First-principles data

[r2SCAN] Y3Ni3Ga8 in Cm, (001) surface, no spin: surface energy = 1.22 J/m²
[r2SCAN] orthorhombic Ni₂PdP in Cmcm, (130) slab, spin polarization neglected: surface energy = 1.55 J/m²
[r2SCAN] tetragonal Sr₂YTaO₆ in I4/m, (114) slab: surface energy = 1.36 J/m²
[r2SCAN] orthorhombic ZrNiZn₄ in Cmcm, (041) slab, spin polarization neglected: surface energy = 1.53 J/m²
[r2SCAN+rVV10] monoclinic Ca₂C₃ in C2/m, (001) slab: surface energy = 1.01 J/m²
[r2SCAN] monoclinic Th₃Bi₂N₂ in C2/m, (111) slab: surface energy = 0.77 J/m²
[r2SCAN] tetragonal Fe₃Rh in P4/mmm, (101) slab: surface energy = 2.56 J/m²
[r2SCAN+rVV10] monoclinic LiBH₃ in C2/m, (010) slab: surface energy = 0.30 J/m²